Crystal	System	Method	net magnetic moment of the simulation cell (spin only) [μ_B]	Largest local spin magnetic moment μ$_{spin}$ [μ_B]
α-PbO2-type magnesium fluoride	Bi incorporated on the Mg sublattice (Bi$_\text{Mg}$), substituted fraction x = 1/8	r2SCAN	0.999	0.435